{"formula": "O* on Ir(111)", "xc": "BEEF-vdW (VASP, free layers: 2, layers: 4)", "O adsorption energy at 1/4 ML [eV]": -1.50, "O adsorption energy from 1/4 to 1/2 ML [eV]": -1.21, "O adsorption energy from 1/2 to 1 ML [eV]": -0.291, "change in work function at 1/4 ML [eV]": 0.17}